Simulation summary

| compound | symmetry | case | functional | remark | result |
|---|---|---|---|---|---|
| non-crystalline Al2O3 with 7.2 surface OH groups per square nanometer | - | reaction O-H* + MoOCl4 → O-MoOCl3* + HCl at a full inhibitor layer of butylphosphonic acid (bound by BuPO3H2 + OH* → PC4H10O3* + H2O; 5.4 per nm²), less one molecule per cell,, 1.11 nm² periodic slab, gas held at 10 Pa | transition-state theory on HSE06-D3(BJ)//r2SCAN+rVV10 | not checked against measurements; from a constrained structure, not a true saddle; one patch of a glass that a learned potential made; the reference layer relaxed to a lower form; the slab has a lower form; the true top may be higher; with estimated vibrations | log10(net TOF / s⁻¹) at 250 °C, without competing reactions -10.1; log10(net TOF / s⁻¹) at 400 °C, without competing reactions -8.0; log10(net TOF / s⁻¹) at 550 °C, without competing reactions -6.6 |
| gas-phase dissociative electron attachment e⁻ + 1-C4F8 → CF2CFCF2CF2 + F⁻ | - | parent molecule: octafluoro-1-butene | PBE0-D3(BJ)//ωB97X-D3(BJ) | not checked against measurements | thermochemical threshold Eth(0 K) 1.95 eV |
| amorphous indium gallium zinc oxide with an atomic ratio of In:Ga:Zn = 1:3:2 | - | O atom (bonded to 3 Ga; 2.62 Å from the defect) at interstitial H (charge -1; as H on metal; nearest metals Ga at 1.6 Å, Ga at 2.5 Å, Zn at 2.8 Å, Zn at 2.9 Å and Zn at 3.4 Å) | HSE06 on r2SCAN geometries | such values missed their lab check; a learned potential made the glass; usually not the lowest form at this charge; includes a lasting rearrangement of the glass | ¹⁷O quadrupole coupling constant (C_Q) 6.64 MHz |
| BH(a) → B(a) + H(a) dissociation step on the Rh(111) facet | - | - | rev-vdW-DF2 | this method missed its lab check | barrier height from the adsorbed reactant to the transition state 0.49 eV |
| low-density a-InGaZnO4 (ρ = 5.53 g/cm³) | - | O atom (bonded to 2 In, 1 Ga and 1 Zn; 3.41 Å from the defect) at interstitial H (charge -1; as a hydroxyl; nearest metals Ga at 2.3 Å, Ga at 2.4 Å, Ga at 3.0 Å, Ga at 3.0 Å and Ga at 3.1 Å) | HSE06 on r2SCAN geometries | such values missed their lab check; a learned potential made the glass; metals trap two of the electrons, and in HSE06 such forms are almost never as stable as charge +1; includes a lasting rearrangement of the glass | ¹⁷O quadrupole coupling constant (C_Q) -2.85 MHz |
| otherwise hydrogen-covered silicon (110) face | - | band of the Si-H stretch of SiH bonded to Si (one mode per cell) at the reacting site after the step SiH2Cl* → SiH* + HCl(g) (at two bonded surface atoms (Si-SiH2Cl and Si-H)), 1.3 nm² supercell | rev-vdW-DF2 | not checked against measurements; the product may have lower forms | infrared intensity per cell for polarization perpendicular to the surface 6.6 km/mol |
| substitutional defect H_S in an unsupported 2H-MoS2 sheet one monolayer thick | - | - | HSE06 | a lower bound, as the guest's own compounds aren't counted; not checked against measurements | formation energy at q = 0 under molybdenum-rich conditions with H2 gas as the hydrogen source 1.08 eV; formation energy at q = 0 under sulfur-rich conditions with H2 gas as the hydrogen source 2.54 eV |
| surface decomposition of SiH3Cl* to SiH3* + Cl* on the Si termination of Mo5Si3(110) | - | - | rev-vdW-DF2 | a lower path, on which other bonds change too, may exist; it probably has a faster way to split | dTS(Si-Cl), breaking bond 2.84 angstrom; magnitude of the TS imaginary frequency with the slab atoms held fixed 167 cm⁻¹; net Bader charge on the adsorbate in the activated complex -0.73 e; ZPE correction to the forward barrier -0.03 eV |
| W(110) (clean surface) | - | reaction MoO2Cl2 → MoO2Cl* + Cl* at a full inhibitor layer of pyridine (bound by pyridine → C5H4N* + ½ H2; 4.7 per nm²), 1.48 nm² surface unit cell | rev-vdW-DF2//r2SCAN+rVV10 | not checked against measurements; other bonds change too; the inhibitors move aside, over an unknown barrier | adsorbed-product state energy with respect to the isolated reactants -1.70 eV |
| wurtzite ZnO | - | (0001) film at -1% biaxial strain | r²SCAN | not checked against measurements | kt² 6.1 % |
| native oxide of Co metal (wurtzite CoO(0001) model, 5.7 bridging OH groups per nm²) | - | reaction [C4H9S]* + Ru(EtCp)2 → EtCp* + [C4H9S]Ru(EtCp) (Ru(EtCp)2 = bis(ethylcyclopentadienyl)ruthenium) at a full inhibitor layer of butanethiol (bound by BuSH + OH* → C4H9S* + H2O; 5.7 per nm²), 1.40 nm² surface unit cell | r2SCAN+rVV10 | not checked against measurements; a structure isn't fully relaxed; from a constrained structure, not a true saddle | transition-state energy relative to the separated reactants 9.15 eV; surface reaction barrier starting from the adsorbed state 9.66 eV |
| rutile germania | P4_2/mnm | Ge vacancy defect (Vac(Ge)), charge 0, spin 1, about Cs symmetry, nucleus: O with 2 Ge at 1.78 Å, 2.21 Å from the atom with the most spin, mean of 2 alike | r2SCAN on HSE06 geometries | a lower, rearranged state exists; the state is in doubt; the ground state is unsure; in a test radical the isotropic part was over 25% off the all-electron value | ¹⁷O A_iso -31.5 MHz; anisotropic part b of the ¹⁷O hyperfine interaction (A∥ = a_iso + 2b) -7.84 MHz |